the gas-phase dissociative ionization e⁻ + Ti(CH2SiMe3)Cl3 → TiCl3 + CH2SiMe3⁺ (rearranged) + 2 e⁻ / PBE0-D3(BJ)//ωB97X-D3(BJ) (remark: not checked against measurements) / thermodynamic threshold (T = 0 K): 8.74 eV
H elimination from cyclo[CH(SiH3)CHCHCHCH]* to give cyclo[CH(SiH2)CHCHCHCH]* + H* on the Si-terminated (011) face of PtSi (b < a < c) / rev-vdW-DF2 (remark: DFT didn't follow the whole path) / silicon-hydrogen distance in the activated complex (bond being broken): 1.73 Å / abs(ν_imag) at the TS, rigid slab: 81 cm^-1 / net adsorbate charge at the transition state from Bader analysis: -0.86 e / ΔZPE‡ (forward): -0.05 eV
amorphous indium gallium zinc oxide with an atomic ratio of In:Ga:Zn = 2:2:1, O atom (bonded to 2 In and 1 Ga; to 3 In and 1 Ga without the defect; 3.53 Å from the defect) at interstitial H (charge +1; as a hydroxyl; nearest metals Ga at 2.4 Å, Zn at 2.5 Å, Ga at 2.5 Å, Ga at 2.8 Å and In at 2.9 Å) / r²SCAN (remark: such values missed their lab check; a learned potential made the glass; includes a lasting rearrangement of the glass) / oxygen-17 quadrupolar coupling C_Q: 5.16 MHz / electric-field-gradient (EFG) asymmetry η: 0.41
SiI2CH3 adsorbed on Si-terminated hexagonal MoSi2(10-11) / r2SCAN+rVV10//rev-vdW-DF2 (remark: the same calculation in rev-vdW-DF2 missed its lab check; the surface itself rearranges) / ΔE_form (ref. CH4(g), SiH4(g), HI(g), H2(g)): -2.55 eV
rutile TiO2 with 1 Ge for Ti in 8 formula units, stress-free / r2SCAN+rVV10 (remark: not checked against measurements) / formation energy ΔE_f with respect to 0.875 TiO2 + 0.125 GeO2, both in the rutile structure: 30.5 meV per formula unit
4H-SiC in P63mc, Ta on C's site, on the 2a site with 4 Si neighbours at a mean 1.89 Å / HSE06 / ZPL energy for electron capture by the +2 charge state: 1.86 eV / d_FC (electron capture, initial charge state +2): 0.42 eV / mean energy of the phonons coupled to electron capture by a center of charge +2: 61 meV / classical ΔE_b for nonradiative electron capture at charge +2: 1.25 eV / emission peak energy for radiative electron capture in charge state +2: 1.44 eV / full width at half maximum of the emission band at room temperature for electron capture at charge +2: 0.41 eV
BBr3 + SiH4 → BBr2SiH3 + HBr (silylation, gas phase) / transition-state theory with Eckart tunneling on CCSD(T)//ωB97X-D3(BJ) (remark: not checked against measurements; its basis overbinds saddles with such heavy atoms, so the barrier is probably too low) / base-10 logarithm of the limiting high-pressure rate constant k_∞ in cm³ molecule⁻¹ s⁻¹ at 100 °C: -34.5 / base-10 logarithm of the limiting high-pressure rate constant k_∞ in cm³ molecule⁻¹ s⁻¹ at 200 °C: -29.9 / base-10 logarithm of the limiting high-pressure rate constant k_∞ in cm³ molecule⁻¹ s⁻¹ at 300 °C: -26.8 / base-10 logarithm of the limiting high-pressure rate constant k_∞ in cm³ molecule⁻¹ s⁻¹ at 400 °C: -24.6
elementary step CCHCHCHC* → CCHCHCC* + H* at the Al/Ni-terminated (110) surface of NiAl / harmonic transition-state theory on rev-vdW-DF2 (remark: this method missed its lab check on barriers; a much lower path may exist) / base-10 logarithm of the forward reaction rate constant in s⁻¹ at 200 °C: -7.1 / base-10 logarithm of the forward reaction rate constant in s⁻¹ at 300 °C: -3.6 / base-10 logarithm of the forward reaction rate constant in s⁻¹ at 400 °C: -1.1 / log10 of the reverse rate constant in s⁻¹ at 300 °C, per site at unit coverages: 1.2
polar orthorhombic HfO2 (space group Pca2₁), (101)-oriented film, 0% biaxial strain / r2SCAN+rVV10 / ⟨Z*⟩ of Hf: 5.20 e / ⟨Z*⟩ of O: -2.60 e
amorphous form of InGaZnO4, O atom (neighbours Ga at 1.82 Å (which has 4 O), Zn at 1.91 Å (4 O), In at 2.27 Å (6 O); 1.47 Å from the defect) at an O vacancy (charge +2; the missing O was bonded to 1 In and 2 Ga; nearest metals Ga at 1.9 Å, Ga at 2.2 Å, In at 2.3 Å, Zn at 2.8 Å and Zn at 2.9 Å) / LAK with a full core hole on r2SCAN geometries (remark: such values missed their lab check; a learned potential made the glass) / ΔE_onset (O K-edge XAS, relative to the same atom without the defect): 0.03 eV / centre-of-gravity shift of the O K-edge absorption spectrum with respect to the same atom in the defect-free cell: -0.24 eV
the reaction CCCHCHCCHO* → CCCHCHCCO* + H* on Mo(111) / optB88-vdW//rev-vdW-DF2 (remark: not checked against measurements) / ΔE_rxn (species adsorbed separately): -0.47 eV
gaseous WOCl, name: chlorooxotungsten / CCSD(T)//ωB97X-D3(BJ) (remark: not checked against measurements; a ground state's spin is unsure) / adiabatic electron affinity EA_ad: 1.89 eV / vertical detachment energy of the anion: 1.97 eV